According to r2SCAN, Sr2TiNbO6 (space group P4/mmm) has an atomic volume of 12.6 Å3/atom. According to r2SCAN, Ag3PS3 (space group R3c, no. 161) (with the lattice vectors of Ag3AsS3) has an electron band mass of 0.46 mₑ. According to MACE-MPA-0 (machine-learned potential), RhIr2NbO8 (space group Imm2, no. 44) (remark: without LO-TO splitting) has a maximum zone-center phonon frequency (no LO-TO splitting) of 709 1/cm. According to SevenNet-0 (machine-learned potential), HfSn2GeO8 (space group Cm, no. 8) has a shear modulus (VRH average) of 47.83 GPa, a Hill-averaged Young's modulus of 129.8 GPa, a ν_H of 0.357, a longitudinal acoustic velocity (polycrystalline average) of 5.808 km/s, a speed of sound (shear waves, polycrystal) of 2.741 km/s and a Debye temperature Θ_D from the average sound velocity of 386.6 K.